Rh2PtGa2 (space group P-3m1) / r2SCAN / imaginary dielectric function ε2 (interband only) at 0.5 eV: 37 / imaginary dielectric function ε2 (interband only) at 0.75 eV: 26 / imaginary dielectric function ε2 (interband only) at 1 eV: 18 / imaginary dielectric function ε2 (interband only) at 1.25 eV: 16 / imaginary dielectric function ε2 (interband only) at 1.5 eV: 17 / imaginary dielectric function ε2 (interband only) at 2 eV: 17
Ba8IrPdPt2 (space group Cmmm) / r2SCAN / imaginary dielectric function ε2 (interband only) at 3 eV: 6.8 / imaginary dielectric function ε2 (interband only) at 5 eV: 3.4
Ca2MgPt4Zn3 (space group P-4m2) / r2SCAN / imaginary dielectric function ε2 (interband only) at 3 eV: 9.9 / imaginary dielectric function ε2 (interband only) at 5 eV: 4.5
Au5In3 (space group Cmmm) / r2SCAN / imaginary dielectric function ε2 (interband only) at 3 eV: 6.2 / imaginary dielectric function ε2 (interband only) at 5 eV: 4.1
CuAuSb4 (space group P21/c) / r2SCAN / imaginary dielectric function ε2 (interband only) at 0.5 eV: 68 / imaginary dielectric function ε2 (interband only) at 0.75 eV: 43 / imaginary dielectric function ε2 (interband only) at 1 eV: 39 / imaginary dielectric function ε2 (interband only) at 1.25 eV: 46 / imaginary dielectric function ε2 (interband only) at 1.5 eV: 49 / imaginary dielectric function ε2 (interband only) at 2 eV: 32
La5Ru2Ge (space group I4/mcm) / r2SCAN / imaginary dielectric function ε2 (interband only) at 0.5 eV: 61 / imaginary dielectric function ε2 (interband only) at 0.75 eV: 36 / imaginary dielectric function ε2 (interband only) at 1 eV: 42 / imaginary dielectric function ε2 (interband only) at 1.25 eV: 36 / imaginary dielectric function ε2 (interband only) at 1.5 eV: 33 / imaginary dielectric function ε2 (interband only) at 2 eV: 27
antiperovskite Sc3InB (space group Pm-3m) / r2SCAN / imaginary dielectric function ε2 (interband only) at 0.5 eV: 34 / imaginary dielectric function ε2 (interband only) at 0.75 eV: 23 / imaginary dielectric function ε2 (interband only) at 1 eV: 19 / imaginary dielectric function ε2 (interband only) at 1.25 eV: 24 / imaginary dielectric function ε2 (interband only) at 1.5 eV: 18 / imaginary dielectric function ε2 (interband only) at 2 eV: 11
LaNiIn (space group Pnma) / r2SCAN / imaginary dielectric function ε2 (interband only) at 0.5 eV: 43 / imaginary dielectric function ε2 (interband only) at 0.75 eV: 42 / imaginary dielectric function ε2 (interband only) at 1 eV: 41 / imaginary dielectric function ε2 (interband only) at 1.25 eV: 39 / imaginary dielectric function ε2 (interband only) at 1.5 eV: 27 / imaginary dielectric function ε2 (interband only) at 2 eV: 22
D88 Zr5Si3 / r2SCAN / imaginary dielectric function ε2 (interband only) at 0.5 eV: 45 / imaginary dielectric function ε2 (interband only) at 0.75 eV: 37 / imaginary dielectric function ε2 (interband only) at 1 eV: 23 / imaginary dielectric function ε2 (interband only) at 1.25 eV: 25 / imaginary dielectric function ε2 (interband only) at 1.5 eV: 25 / imaginary dielectric function ε2 (interband only) at 2 eV: 21
ScNiRhPt (space group Pmmm) / r2SCAN / imaginary dielectric function ε2 (interband only) at 3 eV: 22 / imaginary dielectric function ε2 (interband only) at 5 eV: 8.2
SrCuAu4Sn2 (space group R-3m) / r2SCAN / imaginary dielectric function ε2 (interband only) at 0.5 eV: 54 / imaginary dielectric function ε2 (interband only) at 0.75 eV: 50 / imaginary dielectric function ε2 (interband only) at 1 eV: 41 / imaginary dielectric function ε2 (interband only) at 1.25 eV: 33 / imaginary dielectric function ε2 (interband only) at 1.5 eV: 20 / imaginary dielectric function ε2 (interband only) at 2 eV: 17
RuRh2Zn (space group P4/mmm) / r2SCAN / imaginary dielectric function ε2 (interband only) at 3 eV: 19 / imaginary dielectric function ε2 (interband only) at 5 eV: 5.9